Computed values

With RPBE//rev-vdW-DF2, we obtain for N2H4 adsorbed on Ru(10-15) precovered with 1.2 dmpd per nm² (1.69 nm² cell, dmpd: 2,4-dimethylpentadienyl) (remark: the same calculation in rev-vdW-DF2 missed its lab check on clean surfaces; the clean surface's cell may differ in width) an adsorption energy difference from the bare surface (positive if weaker) of 0.37 eV.